Formula, Symmetry, Method, Result
CaRb2Si4O10, P-1, r²SCAN, electric field gradient Vzz at Ca -2.42 ×10²¹ V/m²; EFG asymmetry parameter η at the Ca site 0.83; abs(CQ) for Ca 2.39 MHz; highest nuclear quadrupole resonance frequency of calcium 0.473 MHz
CaRb2GeBr6, Fm-3m, r2SCAN+rVV10, electric field gradient Vzz at Rb 0.00 ×10²¹ V/m²; electric field gradient Vzz at Ca 0.00 ×10²¹ V/m²; electric field gradient Vzz at Ge 0.00 ×10²¹ V/m²; electric field gradient Vzz at Br 16.6 ×10²¹ V/m²; EFG asymmetry parameter η at the Br site 0.00; abs(CQ) for Br 124 MHz
CuY2RbS4, Cmcm, r²SCAN, electric field gradient Vzz at Cu -2.83 ×10²¹ V/m²; EFG asymmetry parameter η at the Cu site 0.68; abs(CQ) for Cu 15.1 MHz; highest nuclear quadrupole resonance frequency of copper 8.09 MHz
AcLiOTe, P4/nmm, r²SCAN, electric field gradient Vzz at O 0.21 ×10²¹ V/m²; EFG asymmetry parameter η at the O site 0.00; abs(CQ) for O 0.128 MHz; highest nuclear quadrupole resonance frequency of oxygen 0.038 MHz; electric field gradient Vzz at Te 1.44 ×10²¹ V/m²; EFG asymmetry parameter η at the Te site 0.00